Crystal & Symmetry & Theory & Result & measured \\
\hline
Al2SiO2N2 & Cmc21 & r²SCAN & density 2.84 g/cm³; energy above competing phases 102 meV/atom; cohesive energy 6.08 eV/atom & Al2SiO2N2 (β, P63/m): density 3.045 g/cm³ (calculated from lattice parameters) \\
Fe2PtBr8 & C2/m, #12 & r²SCAN+U+rVV10 & density 4.62 g/cm³; energy above competing phases 147 meV/atom & - \\
ThMnPN & P4/nmm, #129 & r²SCAN & density 7.65 g/cm³; cohesive energy 5.81 eV/atom & - \\
two-layer pseudowollastonite (CaSiO3) & C2/c, #15 & r²SCAN & density 2.92 g/cm³; energy above competing phases 17 meV/atom; cohesive energy 6.31 eV/atom & density 2.899 g/cm³ (pseudowollastonite, 298 K, X-ray) \\